DFT (LDA) run on HfTiO4 (space group I-4m2), +0.8% biaxial strain in the (001) plane finished: E(ε) − E(0) = 1.378 meV/atom, average in-plane normal stress (+ tensile, − compressive) = 2.424 GPa
DFT (PBEsol) run on CaCu₂S₄Zr (space group Pc, No. 7), biaxially strained by +2.4% in the (100) plane finished: E(ε) − E(0) = 8.956 meV/atom, average in-plane normal stress (+ tensile, − compressive) = 3.411 GPa